Calculated properties

* Si(111), with one H on each top Si atom, etch step (*Si)SiH3 + H2O(g) → *SiH + SiH3(OH)(g) (H2O breaking the last Si-Si back bond), 1.15 nm² cell: HSE06-D3(BJ)//r2SCAN+rVV10 (remark: not checked against measurements) adsorption energy before reaction (negative if bound) -0.14 eV, energy change of reaction, separated reactants to products after desorption -0.25 eV, energy of reaction from the isolated reactants to the adsorbed products, without desorption -0.51 eV, desorption energy (E_des) of the gas-phase product 0.26 eV
* OH-terminated α-cristobalite SiO2(101), 4.9 single SiOH/nm², reaction O-SiH(NMe2)2* + H → O-Si(NMe2)2* + H2 (hydrogen abstraction by a radical; following O-H* + SiH(NMe2)3 → O-SiH(NMe2)2* + HNMe2; the grafted Si is bonded to one O of the surface), periodic surface cell, 1.63 nm²: HSE06-D3(BJ)//r2SCAN+rVV10 (remark: not checked against measurements) adsorption energy before reaction (negative if bound) 0.06 eV, energy change on going from the separated reactants to the separated products -0.40 eV, energy of reaction from isolated reactants to adsorbed products, before any product desorbs -0.46 eV, E_des of the gaseous product 0.06 eV
* 2×1-reconstructed Si0.5Ge0.5(100) surface, one H per dimer atom, etch step (*Ge)2(*SiH)GeH + H2O(g) → (*Ge)2GeH(OH) + *SiH2 (H2O breaking the Ge-Si dimer bond), 1.22 nm^2 surface supercell: ωB97M-V//r2SCAN+rVV10 (remark: not checked against measurements; one random arrangement of the alloy) adsorption energy before reaction (negative if bound) -0.26 eV, reaction energy ΔEr from the isolated reactants to the product -0.12 eV
* β-Si3N4(0001) with 6.0 OH and 6.0 NH per nm², etch step (*N)2(*NH)Si(OH) + HF(g) → (*N)2SiF(OH)···*NH2 (HF adding across the Si-N back bond (to *NH)), 1.50 nm² cell: HSE06-D3(BJ)//r2SCAN+rVV10 with a CCSD(T) cluster correction (remark: not checked against measurements; the surface is metastable, as it has a lower form) reactant adsorption energy (negative if bound) -0.46 eV, energy of the product state with respect to the non-interacting reactants 0.52 eV
* fluorinated monoclinic HfO2(-111), with 18.3 F per nm², ligand transfer F* + Hhfac → hfac* + HF, which hands hfac to a top Hf atom (originally bonded to 5 F and 3 O), 1.31 nm² cell: rev-vdW-DF2//r2SCAN+rVV10 (remark: not checked against measurements; the starting site has a lower form; the surface is metastable, as it has a lower form) adsorption energy before reaction (negative if bound) -0.56 eV, energy change of reaction, separated reactants to products after desorption 0.06 eV, energy of reaction from the isolated reactants to the adsorbed products, without desorption 0.10 eV
* α-AlF3(01-12) at the hexacoordinated surface site, ligand transfer F* + Si(CH3)4 → CH3* + SiF(CH3)3, which hands CH3 to a top Al atom (originally bonded to 6 F), 1.92 nm^2 surface supercell: RPBE//r2SCAN+rVV10 (remark: not checked against measurements) adsorption energy before reaction (negative if bound) 0.12 eV, energy of reaction from the isolated reactants to the adsorbed products, without desorption 1.70 eV, reaction energy from the separated reactants to the separated products, in the surface's lowest form found 0.48 eV
* clean (10-10) face of GaN, reaction GaCl3(g) → GaCl2* + Cl* (dissociative adsorption; GaCl2 goes to the N atom and Cl to the Ga atom) at two bonded surface atoms (bare Ga and bare N), periodic surface cell, 1.32 nm²: r2SCAN+rVV10 (remark: not checked against measurements) adsorption energy before reaction (negative if bound) -3.25 eV
* clean β-Ga2O3(010), ligand transfer O* + COCl2 → O-COCl* + Cl*, which hands Cl to a top Ga atom (originally bonded to 3 O), 1.37 nm^2 surface supercell: rev-vdW-DF2//r2SCAN+rVV10 (remark: not checked against measurements; the surface is metastable, as it has a lower form) adsorption energy before reaction (negative if bound) -0.75 eV, reaction energy ΔEr from the isolated reactants to the product -2.58 eV, reaction energy ΔE = E(product) − E(separated reactants), most favorable site found -3.29 eV
* otherwise H-saturated Ge(110), reaction AsH3(g) → AsH2* + H* (dissociative adsorption) at two bonded surface atoms (bare Ge and bare Ge), periodic surface cell, 1.36 nm²: rev-vdW-DF2//r2SCAN+rVV10 (remark: not checked against measurements) adsorption energy before reaction (negative if bound) -0.48 eV, overall reaction energy, from the separated reactants to the product -1.40 eV